compound	symmetry	case	method	remark	result
Ba2LuBiO6	#12	neutral V_Ba, supercell size: 30 atoms	optPBE-vdW	-	calculated E_LUMO − E_HOMO 0.000 eV
Pd2Ge	#157	-	DFT-LDA	-	density of states within about 0.4 eV of the Fermi energy 0.255 states/eV per atom
Sr2NiO3Cl	-	(100) film, about 8 Å thick	HSE	-	E_vac − E_VBM 5.80 eV
Ti2F3I3	#38	-	HSE06+D3	doubtful: it relaxed to a cell whose proportions differ from the given one's by over 8%	calculated energy band gap 1.68 eV
SrLa2Ag2Al7	#12	neutral V_Al (6-fold site), supercell size: 36 atoms	OFR2	-	density of states within about 0.4 eV of the Fermi energy 0.480 states/eV per atom
Zn2CdS3	Cmc21	-	r²SCAN	-	lattice constant a 11.77 Å; b-axis lattice constant 6.799 Å; length of lattice vector c 6.397 Å; mass density 4.403 g/cm3; ⟨d_NN⟩ 2.370 Å; closest atom–atom distance 2.335 Å
RhCo4Ga5	#123	(110) face, 4.1 Å thick	PBEsol+SOC	-	surface formation energy 1.81 J/m2
LaCoIrGe2	#119	neutral Ge_i, supercell size: 25 atoms	r2SCAN+rVV10	-	density of states within about 0.4 eV of the Fermi energy 0.498 states/eV per atom
AlBNP	P3m1	(11-20) surface, 9.5 Å film	WC	doubtful: it includes the strain energy of another functional's geometry	surface formation energy 1.41 J/m2
LiSr3TaO6	#167	neutral Ta_Li, 44 atoms per supercell, pure elements as reference	HSE	doubtful: it includes the strain energy of another functional's geometry	defect formation enthalpy ΔH_f 4.04 eV
Ti2Pd2Sn	#166	(10-11) face, 11.1 Å thick	r²SCAN	-	magnetic moment 0.49 μB/atom
RbLiGeF6	P312	(11-20) surface, 5.2 Å film	DFT-LDA	-	EA 3.34 eV